monoclinic La<sub>2</sub>PdIrO<sub>6</sub> [No. 14] by r2SCAN => formation energy -2.26 eV/atom
trigonal Mg<sub>5</sub>Se<sub>3</sub> [No. 164] by r2SCAN+rVV10 => formation energy -0.89 eV/atom
rhombohedral HfGe<sub>2</sub>N<sub>4</sub> [No. 166] by r2SCAN => formation energy -0.66 eV/atom
monoclinic ordered Sn<sub>0.125</sub>Ge<sub>0.875</sub>P<sub>2</sub> [No. 6] by r2SCAN => formation energy 0.00 eV/atom
monoclinic SrHf<sub>2</sub>O<sub>5</sub> [No. 14] by r2SCAN => formation energy -3.61 eV/atom
triclinic Co<sub>3</sub>O<sub>2</sub>(TeO<sub>3</sub>) [No. 2] by r2SCAN+U+rVV10 => formation energy -1.17 eV/atom
tetragonal Ca<sub>11</sub>B<sub>16</sub> [No. 123], ISPIN = 1 by r2SCAN => formation energy -0.23 eV/atom
tetragonal LiOH [No. 129] by SCAN => formation energy -1.66 eV/atom [measured: formation enthalpy -487.23 kJ/mol (298 K)]
tetragonal AlTiN [No. 129] by r2SCAN => formation energy -1.11 eV/atom
tetragonal LaYMgO<sub>4</sub> [No. 129] by r2SCAN => formation energy -3.44 eV/atom
trigonal Ca<sub>4</sub>Y<sub>2</sub>Mn<sub>3</sub>Al<sub>9</sub> [No. 164] by r2SCAN => formation energy -0.34 eV/atom
Cr2PoTe2 [P-1] by r2SCAN => formation energy -0.37 eV/atom
triclinic LiFeP<sub>2</sub>O<sub>7</sub> [No. 2] by r2SCAN+U => formation energy -2.17 eV/atom
Au21C10Se10 [P1], no spin by r2SCAN+rVV10 => formation energy 0.04 eV/atom
monoclinic MnGeS<sub>3</sub> [No. 5] by r2SCAN+rVV10 => formation energy -0.58 eV/atom
MgHg3O4 [C2/m] by r2SCAN+rVV10 => formation energy -1.03 eV/atom